A recoiling Al atom in Al2O3 (corundum structure, bonded to 6 O, 190-atom cell at 0 K, kicked about 3° off the line of one of its bonds, towards that neighbour, 3° from pointing at a bonded neighbour, 115° from the c axis, on a line that passes 0.1 Å from the O atom 1.9 Å ahead) was studied in r²SCAN molecular dynamics, where its greatest distance of the primary recoil atom from its original site for an initial kinetic energy of 11.9 eV equals 0.74 Å, its greatest distance of the primary recoil atom from its original site for an initial kinetic energy of 17.2 eV equals 0.84 Å, its greatest distance of the primary recoil atom from its original site for an initial kinetic energy of 20.6 eV equals 0.90 Å, its greatest distance of the primary recoil atom from its original site for an initial kinetic energy of 24.8 eV equals 0.96 Å, its greatest distance of the primary recoil atom from its original site for an initial kinetic energy of 29.7 eV equals 1.02 Å and its greatest distance of the primary recoil atom from its original site for an initial kinetic energy of 35.7 eV equals 1.09 Å.